Calculated properties

## fluorite-type ScH2 (space group Fm-3m)
RPBE//rev-vdW-DF2 results
remark: not checked against measurements
harmonic enthalpy of formation at 298 K (from solid Sc and H2 gas at 1 bar): -0.560 eV/atom

## NiAs-type IrSn (space group P63/mmc)
r²SCAN+SOC + Boltzmann transport results
remark: the same calculation in r2SCAN missed its lab check
phonon-limited resistivity at 295 K (along a): 9.87 μΩ cm
phonon-limited resistivity at 295 K (along c): 22.1 μΩ cm
phonon-limited resistivity at 295 K (averaged over directions): 12.1 μΩ cm

## α-quartz SiO2, C-F pair (C_Si–F_O), minimum-energy configuration at every charge state
r2SCAN results
remark: the supercell may bias an open shell's anisotropy; not checked against measurements
slope of the formation energy with tensile biaxial strain in the (001) plane (charge 0): -7 meV/%
slope of the formation energy with tensile strain under uniaxial stress along [100] (charge 0, minimum over orientations): -23 meV/%
slope of the formation energy with tensile strain under uniaxial stress along [100] (charge 0, maximum over orientations): 24 meV/%

## bimolecular metathesis of gaseous Si(CH3)3(N(CH3)2) and Si2H6 to gaseous SiH(CH3)2(N(CH3)2) and CH3SiH2SiH3
CCSD(T)//ωB97X-D3(BJ) results
remark: not checked against measurements
reaction enthalpy at 298 K: 8.7 kJ/mol

## outward migration of atomic oxygen at the silicon-terminated (10-12) surface of TaSi2, 1.0 O atoms/nm², from the lowest-energy site at a depth of 2.15–4.3 Å to the lowest-energy site within 2.15 Å below the surface
r²SCAN+rVV10 on rescaled rev-vdW-DF2 geometries results
remark: not checked against measurements
overall barrier (without zero-point energy): 0.07 eV

## self-trapped holes (a peroxide at charge +2) in amorphous In2O3, on atoms within a few Å of an O site at the top of the valence band, originally bonded to In at 2.06 Å, In at 2.12 Å, In at 2.35 Å
HISS results
remark: a learned potential made the glass; not checked against measurements, and a related check on crystals missed; a single hole may be bound too weakly; one site in one model
transition level below conduction band (+2/+1): 0.67 eV
transition level below conduction band (+1/0): 1.61 eV
transition level above valence band (+2/+1): 2.21 eV
transition level above valence band (+1/0): 1.27 eV

## InGaZnO4 (space group #10), Hf-O pair (Hf_In–O_i), Ga and Zn ordered in rows, charge 0, spin 1/2, on the In site with 6 O at a mean 2.19 Å, about Cs symmetry, nucleus: Ga with 5 O at 1.87 to 2.16 Å, 4.45 Å from the atom with the most spin, mean of 2 alike
PBEsol on HSE06 geometries results
remark: this charge is never the stable one
quadrupole coupling eQVzz/h of ⁶⁹Ga: 9.24 MHz
net spin on the atom (in its Voronoi cell): 0.000 electrons

## reactant complex of the gas-phase reaction Hf(CH3O)3Cp + C6H5OH → Hf(OC6H5)(CH3O)3 + CpH, singlet; second reactant: a molecular model of a phenolic hydroxyl; surface modeled: an oxidised carbon mask, or a resist
ωB97X-D3(BJ) results
H-C distance (bond that the reaction forms): 4.26 Å
H-C Mayer bond order (bond that the reaction forms): 0.00

## GaAs, Y incorporated on the Ga sublattice (Y_Ga), zero net charge
r²SCAN + T-matrix results
remark: not checked against measurements
resonant phonon-scattering frequency: 1.5 THz

## asymmetric high-angle grain boundary in bcc Mo, Σ33 (-2 -13 5)/(-3 -3 2), 33.6°, with interstitial C impurity, ML-potential energy ranking 64 of 76 (1 = lowest energy), solute loading 0.72 atoms per nm²
r2SCAN results
shortest C-Mo distance: 1.98 Å
Bader charge of the C solute: -1.52 e
Voronoi volume of the C solute: 9.5 Å³

## the (307)[010] symmetric tilt grain boundary in C11b WSi2
PBEsol + Landauer transport results
remark: the same calculation in r2SCAN missed its lab check on pure metals' clean boundaries; sensitive to the cell, as the crystal has few channels
specific resistance: 7.28 fΩ m²
mean electron reflection probability: 55.2 %
Landauer conductance per area: 0.07579 ×10¹⁵ S/m²

## loss of one H atom from adsorbed C2H2 to the Ru(10-15) surface, leaving CHC* and H*
RPBE//rev-vdW-DF2 results
remark: not checked against measurements
reaction energy (each species adsorbed separately): -0.55 eV

## gaseous C6F6⁺, doublet, cation of: hexafluorobenzene
ωB97X-D3(BJ) results
zero-point energy: 1.414 eV

## N in an interstitial site at the commensurate Al3Sc(111)/TaN(0001) interface, TaN in the WC-type structure with Ta termination, preferred interstitial site, one solute in every 0.87 nm², 1:4 surface cells coincident, 0° twist, TaN lattice strained by -1.6% and -1.6%
r2SCAN results
remark: not checked against measurements; an idealized interface, with no sites tried inside the TaN
segregation energy from an interstitial site in bulk Al3Sc (negative if bound): -0.40 eV

## Si(100)-(2×1), with one H on each dimer atom, reaction AsH3 → AsH2* + H* (opening one of the surface's Si-Si bonds), 1.18 nm² cell
optB88-vdW//r²SCAN+rVV10 results
remark: r2SCAN+rVV10 missed its lab check on barriers
activation barrier (from the adsorbed state): 1.74 eV
transition-state energy (relative to the separated reactants): 1.47 eV

## interstitial O near the interface of amorphous HfO2 on amorphous InGaZn4O7, 3.1 Å into the amorphous InGaZn4O7 from interface 1, bonded to 1 Ga + 1 In + 2 Zn at charge 0, bonded to 1 Ga + 1 In + 2 Zn at charge -2
HISS results
remark: one site in one model; a metastable level in HSE06; includes a wider rearrangement of the stack; the same calculation in HSE06 missed its lab check
transition level above valence band of amorphous InGaZn4O7 (-1/-2): 2.11 eV

## non-crystalline Ga-Zn oxide of metal composition Ga:Zn = 1:2, Zn atom (bonded to 3 O; to 4 O without the defect; 2.80 Å from the defect) at an O vacancy holding two H (charge +2; as one H on metal and a hydroxyl; the missing O was bonded to 1 Ga and 3 Zn; nearest metals Ga at 1.9 Å, Zn at 1.9 Å, Zn at 2.1 Å, Zn at 2.8 Å and Zn at 3.3 Å)
r2SCAN results
remark: such values missed their lab check; a learned potential made the glass; the sign means little, as η is near 1
quadrupole coupling C_Q of ⁶⁷Zn: 42.7 MHz
field-gradient asymmetry η: 0.96

## gas-phase dissociation GaMe3(NCMe) → GaMe3 + MeCN, NCMe: acetonitrile
r²SCAN-D4//ωB97X-D3(BJ) results
remark: not checked against measurements
bond dissociation energy at 0 K: 0.47 eV

## hydroxylated (0001) surface of α-Al2O3 with a bridging OH density of 15.3 nm⁻², surface O atom (bonded to 2 Al, and to Zr of the adsorbate; accepting an H bond from O; level with the adsorbate-free surface's top heavy atom) beside the adsorbed product of the step O-H* + ZrCl4 → O-ZrCl3* + HCl, adsorption density 0.73 nm⁻²
r²SCAN+rVV10 results
remark: the product may have lower forms
shortest bond length O-Al: 1.84 Å
longest bond length O-Al: 1.96 Å
bond length O-Zr (to the adsorbate): 1.98 Å
hydrogen-bond length from H to its acceptor (accepted from O): 2.24 Å

## Ta(110) with 4.9 Cl per nm² on its terrace, etch step *TaCl3 + *Cl → TaCl4(g) (the Ta is an adatom, and takes Cl from the terrace), 1.23 nm² cell
r²SCAN+rVV10 results
remark: the open-shell product is less sure
zero-point correction to the reaction energy (to the separated products): -0.03 eV

## polar orthorhombic (Pca21) ZrO2 with Mg on 3.12% of the cation sites and compensating vacancies on 1.56% of the O sites, (001) film with ε_xx = ε_yy = -1% in the film plane, one Zr31MgO63 SQS supercell, homogeneous reversal, former spacer layers carrying the polarization afterwards and former polar layers acting as spacers
r2SCAN results
remark: the same calculation in r2SCAN+rVV10 missed its lab check; real films switch at far lower fields
intrinsic coercive field from the path's steepest slope (forward): 8.7 MV/cm
intrinsic coercive field from the path's steepest slope (backward): 6.6 MV/cm

## reaction MoCl4* + SiI3* → MoCl3* + SiClI3* on the Si-terminated tetragonal MoSi2(112) surface
rev-vdW-DF2 results
remark: this method puts whole depositions too far uphill; an adsorbate has partly split
reaction energy (each species adsorbed separately): -1.77 eV

## non-crystalline Ga-Zn oxide of metal composition Ga:Zn = 2:1, Zn atom (bonded to 4 O; 3.71 Å from the defect) at interstitial H (charge +1; as a hydroxyl; nearest metals Ga at 2.4 Å, Zn at 2.5 Å, Ga at 2.7 Å, Ga at 2.8 Å and Zn at 2.8 Å)
LAK on r²SCAN geometries results
remark: such values missed their lab check; a learned potential made the glass
quadrupole coupling C_Q of ⁶⁷Zn: -29.0 MHz

## non-crystalline In-Ga oxide of metal composition In:Ga = 1:1, In atom (bonded to 5 O at 2.04 to 2.23 Å), melt-quench model no. 1, without defects
LAK on r²SCAN geometries results
remark: such values missed their lab check, which had only other elements; a learned potential made the glass
quadrupole coupling C_Q of ¹¹⁵In: 180 MHz

## Cu/h-BN free-standing monolayer with a pentagon-heptagon grain boundary, tilt angle 21.8°, homoelemental B-B bonds (one Cu atom), transition state for permeation through the layer
r²SCAN+rVV10 results
deformation energy of the sheet: 5.78 eV

## amorphous In-Ga oxide (In:Ga = 1:2), O atom (bonded to 1 In and 2 Ga; 2.95 Å from the defect) at interstitial H (charge -1; as H on metal; nearest metals In at 1.8 Å, Ga at 2.1 Å, Ga at 3.1 Å, Ga at 3.4 Å and Ga at 3.7 Å)
HSE06 on r²SCAN geometries results
remark: such values missed their lab check; a learned potential made the glass; usually not the lowest form at this charge
quadrupole coupling C_Q of ¹⁷O: 5.14 MHz

## N3≡Ga• dangling bond near the SiO2/Al0.25Ga0.75N polar-face interfaces, 0.6 Å into the Al0.25Ga0.75N from interface 1, the metal face, (0001), of Al0.25Ga0.75N against SiO2, total charge 0, reaction: Ga• + H2 → Ga-H + H
HSE06 + transition-state theory with a kT/h prefactor results
remark: one path at one site in one model; the H2 is bound to the site; the released atom ends up bonded, not free; not checked against measurements
log10 of the zero-point-corrected forward rate per second (at 125 °C): 1.5
log10 of the zero-point-corrected forward rate per second (at 400 °C): 6.4
log10 of the zero-point-corrected reverse rate per second (at 125 °C): 3.4
log10 of the zero-point-corrected reverse rate per second (at 400 °C): 7.5

## Sr2PbGe2 (space group #65), r2SCAN-relaxed structure, a < c < b
PBEsol results
ballistic conductance per area (across the (111) plane): 0.372 ×10¹⁵ S/m²

## gas-phase silylation TS for Al(CH3)3 + Si2H6 → Al(SiH3)(CH3)2 + SiH3CH3, via the spin-singlet route
ωB97X-D3(BJ) results
Si-C distance (forming bond): 2.17 Å
Si-C Mayer bond order (forming bond): 0.60

## gas-phase dissociative ionization e⁻ + AlMe2(NCO) → AlMe(NCO) + CH3⁺ + 2 e⁻
r²SCAN-D4//ωB97X-D3(BJ) results
remark: not checked against measurements
thermochemical threshold energy at 0 K: 13.44 eV

## electron-attachment-induced dissociation of gaseous HF into F⁻ and a neutral hydrogen atom
PBE0-D3(BJ)//ωB97X-D3(BJ) results
remark: not checked against measurements
thermochemical threshold energy at 0 K: 2.41 eV

## gaseous InHBr⁻, singlet, anion of: bromohydridoindium
ωB97X-D3(BJ) results
zero-point energy: 0.120 eV